First-principles data

rev-vdW-DF2 gives N on S's site in free-standing monolayer MoS2 (2H) under 2% biaxial compression (remark: a lower bound, as the guest's own compounds aren't counted; not checked against measurements) a neutral dopant formation energy in Mo-rich conditions with N2(g) as the N reference of 0.39 eV and a neutral dopant formation energy in S-rich conditions with N2(g) as the N reference of 1.70 eV. rev-vdW-DF2 gives Al_Mo defect in a free-standing 2H-MoSe2 monolayer (remark: a lower bound, as the guest's own compounds aren't counted; not checked against measurements) an E_form of the neutral defect, Mo-rich, Al reference: fcc bulk of 2.80 eV and an E_form of the neutral defect, Se-rich, Al reference: fcc bulk of 0.95 eV. HSE06 predicts that vanadium on Hf's site beside a vacancy of S in free-standing monolayer 1T-HfS2 (remark: a hybrid suits the metal reservoir poorly; a lower bound, as the guest's own compounds aren't counted; not checked against measurements) has a formation energy of the neutral defect under Hf-rich conditions, with μ_V referenced to bcc V of 1.36 eV and a formation energy of the neutral defect under S-rich conditions, with μ_V referenced to bcc V of -1.30 eV. r2SCAN+rVV10 gives N on Se's site beside N on Se's site in the same plane in free-standing monolayer 2H-WSe2 (remark: not checked against measurements) an uncharged-defect formation energy (μ from N2 gas and solid Se) of 2.06 eV. HSE06 gives Cl on S's site in free-standing monolayer WS2 (2H) under 2% biaxial compression (remark: not checked against measurements) a formation energy of the neutral defect, referenced to Cl2 gas and α-S of 1.85 eV. r2SCAN+rVV10 gives Sb_S in free-standing monolayer 1T-SnS2 (remark: not checked against measurements) a formation energy of the neutral defect relative to solid Sb and α-S of 2.41 eV. HSE06 predicts that Al adsorbed on free-standing single-layer InSe (remark: depends on the cell's size; the same atoms are lower as another defect; not checked against measurements) has a formation energy for charge state q = 0, with μ_Al from face-centered cubic Al of 2.26 eV. HSE06 predicts that the Au adatom on free-standing monolayer SnSe (puckered) (remark: not checked against measurements) has a formation energy for charge state q = 0, with μ_Au from face-centered cubic Au of 1.62 eV.